DFT results

RPBE//rev-vdW-DF2 run on the reaction CH2CO* → CH2* + CO* on Ru(10-15) (remark: not checked against measurements) finished: energy change of the surface reaction, each species adsorbed on its own = -0.53 eV
optB88-vdW//rev-vdW-DF2 run on reaction RhO(Cp)* → RhO* + (Cp)* on Rh(211) (remark: this method puts whole depositions too far uphill; a bond is so stretched that an adsorbate may be little more than its pieces) finished: energy change of the surface reaction, each species adsorbed on its own = -0.10 eV
rev-vdW-DF2//r²SCAN+rVV10 run on alpha-cristobalite SiO2(101) with 4.9 surface NH2 sites/nm², reaction NH2* + BuSH → SBu* + NH3 (BuSH = butanethiol), 1.63 nm² cell (remark: not checked against measurements; the slab has a lower form; the surface is metastable, as it has a lower form) finished: reaction energy including product desorption, relative to the separated reactants = 0.04 eV
r²SCAN on r²SCAN+rVV10 geometries run on hydrogenated amorphous silicon carbide (SiC:H) with 42% H (modelled as Si40C44H60), reaction Si-H + NH3 → Si-NH2 + H2 of one molecule with one Si-H bond, at one 1.5 Å bond picked for a low product, with the attacked Si bonded to 1 H and 3 C, and the leaving H to 1 Si (remark: the same calculation in r2SCAN+rVV10 missed its lab check on reaction energies; the glass is a bond-switching model) finished: overall reaction energy from the separated molecule and glass to the reacted glass and gaseous by-product (negative if exothermic) = -0.24 eV
optB88-vdW//rev-vdW-DF2 run on dissociation of adsorbed HCl into Cl* and H* on Mo(110) at a Cl precoverage of 8.9 nm⁻², 1.12 nm² cell (remark: not checked against measurements; the layer rearranges into a higher form than its reference, and a lower one may exist) finished: energy change of the surface reaction, each species adsorbed on its own = -0.49 eV
rev-vdW-DF2//r²SCAN+rVV10 run on model native oxide of W: a-WO3, 4.1 OH nm⁻², reaction Mo(CO)6 → Mo(CO)5* + CO, 1.46 nm² cell (remark: not checked against measurements; one patch of a glass that a learned potential made) finished: E(adsorbed products) − E(separated reactants) = 0.39 eV, reaction energy including product desorption, relative to the separated reactants = 0.61 eV, energy cost of desorbing the volatile by-product = 0.22 eV
optB88-vdW//rev-vdW-DF2 run on decomposition of adsorbed Ta(NH2)Cl4 to adsorbed Ta(NH2)Cl3 and adsorbed Cl on the nitrogen-terminated (10-11) face of ε-TaN (remark: this method puts whole depositions too far uphill; a bond is so stretched that an adsorbate may be little more than its pieces) finished: energy change of the surface reaction, each species adsorbed on its own = -1.33 eV
ωB97M-V//r²SCAN+rVV10 run on amorphous Al2O3 surface with an OH density of 7.2 nm⁻², reaction O-H* + PCl3 → O-PCl2* + HCl, 1.11 nm² cell (remark: not checked against measurements; one patch of a glass that a learned potential made; other bonds change too; the slab has a lower form) finished: E(adsorbed products) − E(separated reactants) = -1.77 eV, reaction energy including product desorption, relative to the separated reactants = -1.30 eV, energy cost of desorbing the volatile by-product = 0.47 eV
RPBE//rev-vdW-DF2 run on reaction cod* + O* → cyclo[CCH2CH2CHCHCH2CH2CH]* + OH* on Ir(211), cod: 1,5-cyclooctadiene (remark: not checked against measurements) finished: energy change of the surface reaction, each species adsorbed on its own = -0.03 eV
RPBE//rev-vdW-DF2 run on the reaction C2H6* → 2 CH3* on Al/Ni-terminated NiAl(110) (remark: not checked against measurements) finished: energy change of the surface reaction, each species adsorbed on its own = 1.58 eV
rev-vdW-DF2 run on reaction Ti(CH3CH(CH3)O)* + H* → Ti* + CH3CH(CH3)OH* on Al-terminated γ-TiAl(110) (remark: this method puts whole depositions too far uphill) finished: energy change of the surface reaction, each species adsorbed on its own = 1.87 eV
r²SCAN+rVV10//rev-vdW-DF2 run on surface reaction SiH3CH2CHCH2_ads → SiH2CH2CHCH2_ads + H_ads on NiSi(111), Ni/Si termination (remark: not checked against measurements) finished: energy change of the surface reaction, each species adsorbed on its own = -1.14 eV
rev-vdW-DF2 run on the reaction TiI2* → TiI* + I* on Si-terminated C49-TiSi2(021) (axes a < c < b) (remark: this method puts whole depositions too far uphill) finished: energy change of the surface reaction, each species adsorbed on its own = -0.17 eV
rev-vdW-DF2 run on reaction AlH(acac)* → Al(acac)* + H* on Co(0001), acac: acetylacetonate (remark: this method puts whole depositions too far uphill) finished: energy change of the surface reaction, each species adsorbed on its own = -0.11 eV
RPBE//rev-vdW-DF2 run on RhCl(CO)* → Rh(CO)* + Cl* step on the Si-terminated RhSi(011) slab (MnP prototype, axes b < a < c) (remark: this method puts whole depositions too far uphill) finished: energy change of the surface reaction, each species adsorbed on its own = -0.39 eV
ωB97M-V//r²SCAN+rVV10 run on Si(100)-(2×1), with one H on each dimer atom, etch step (*Ge)2(*SiH)SiH + H(g) → (*Ge)2SiH2 + *SiH• (H• breaking the Si-Si dimer bond; Ge in place of two of the site's Si neighbours), 1.18 nm² cell (remark: not checked against measurements) finished: energy of reaction, separated reactants to product = -1.27 eV